First-principles data

[HSE06] orthorhombic Sc₂SrSe₄ (space group Pnma): calculated least direct gap = 1.80 eV, calculated band gap with spin-orbit coupling = 1.72 eV
[HSE06] cubic Al₄Fe₇Ge₆ (space group Im3̄m): calculated band gap = 0.00 eV
[r²SCAN] monoclinic Y₃Eu₂S₆ (space group C2/m): net magnetic moment = 0.00 μB/atom
[r²SCAN] tetragonal Ni₉VSc₂ (space group P4/mmm): field gradient Vzz (Sc) = -0.02 ×10²¹ V/m², field gradient Vzz (V) = -0.70 ×10²¹ V/m², field gradient's asymmetry (V) = 0.00, quadrupole coupling size (V) = 0.878 MHz, highest NQR line (V) = 0.188 MHz